Calculated properties

HSE06 (partly with r2SCAN force constants) + T-matrix gives substitutional Cr in diamond (carbon) (neutral, 2 unpaired electrons) (remark: not checked against measurements; leaves out scattering by the defect's spin or reorientation; from a small supercell, whose images affect the defect strongly) a first (lowest) phonon-scattering resonance frequency, from phase shifts, whether sharp or broad of 7.1 THz.

PBEsol (partly with r2SCAN force constants) + T-matrix predicts that Ta on Zn's site in ZnInGaO4 (R3m) (ordered model, charge +3) (remark: not checked against measurements; the defect's scattering is probably a little low; a charged defect's resonance can depend on the cell's size; the real, disordered material conducts heat much less well) has a first (lowest) phonon-scattering resonance frequency, from phase shifts, whether sharp or broad of 1.9 THz.

PBEsol (partly with r2SCAN force constants) + T-matrix gives a Ga atom occupying a B lattice site in zinc-blende boron nitride (neutral) (remark: not checked against measurements) a first (lowest) phonon-scattering resonance frequency, from phase shifts, whether sharp or broad of 7.2 THz.

r2SCAN + T-matrix predicts that the Zn interstitial in gallium(III) antimonide (neutral) (remark: not checked against measurements) has a first (lowest) phonon-scattering resonance frequency, from phase shifts, whether sharp or broad of 1.3 THz.

r2SCAN + T-matrix gives an In atom occupying a C lattice site in β-carborundum (charge +2, 3 unpaired electrons) (remark: not checked against measurements; the defect's scattering is probably a little low; a charged defect's resonance can depend on the cell's size; leaves out scattering by the defect's spin or reorientation) a first (lowest) phonon-scattering resonance frequency, from phase shifts, whether sharp or broad of 3.0 THz.

HSE06 (partly with r2SCAN force constants) + T-matrix predicts that the Mg interstitial in corundum-type gallia (charge +2) (remark: not checked against measurements; the defect's scattering is probably a little low; a charged defect's resonance can depend on the cell's size) has a first (lowest) phonon-scattering resonance frequency, from phase shifts, whether sharp or broad of 3.3 THz.

HSE06 (partly with r2SCAN force constants) + T-matrix predicts that a C atom occupying a Mg lattice site in magnesia (charge +2, C relaxed off the site) (remark: not checked against measurements; the defect's scattering is probably a little low; a charged defect's resonance can depend on the cell's size) has a first (lowest) phonon-scattering resonance frequency, from phase shifts, whether sharp or broad of 5.6 THz.

HSE06 (partly with r2SCAN force constants) + T-matrix predicts that interstitial P in α-Al2O3 (R-3c) (charge +3) (remark: not checked against measurements; the defect's scattering is probably a little low; a charged defect's resonance can depend on the cell's size) has a first (lowest) phonon-scattering resonance frequency, from phase shifts, whether sharp or broad of 6.1 THz.